Computed values

| formula | space group | case | method | remark | result | experiment |
|---|---|---|---|---|---|---|
| PdNi₂ intermetallic | No. 164 | - | r²SCAN | - | enthalpy of formation 0.07 eV atom⁻¹ | - |
| 4Hb-TaS2 | P63/mmc | Te substituting for S (site 1 of 2), 1 in 24 | HSE12 | - | N(E) within ~0.4 eV of E_F 0.402 states/eV per atom | - |
| TaTiCN | No. 160 | (112̄0) facet, film thickness 7.7 Å | HSE06 | doubtful | N(E) within ~0.2 eV of E_F 0.172 states/eV per atom | - |
| Mn₂FeCo intermetallic | - | (112̄0) surface slab, approximately 7 Å thick, with Cr on the outermost Mn sites | r²SCAN | doubtful | net magnetization 1.92 Bohr magnetons per atom | - |
| Ti3NbFe2 | P4/mmm | - | r²SCAN | - | volume 14.3 Å^3/atom | - |
| PuAs (plutonium arsenide) | No. 225 | - | PBEsol+SOC | - | net magnetization 2.27 Bohr magnetons per atom | saturation moment per atom = 0.335 μB |
| Zr₂N₂Te | No. 164 | hafnium-on-zirconium substitution (Hf_Zr), sublattice concentration 1/12 | PBEsol | - | N(E) within ~0.4 eV of E_F 0.133 states/eV per atom | - |
| Al₂InNP₂ | No. 119 | - | PBEsol | - | enthalpy of formation -0.47 eV atom⁻¹ | - |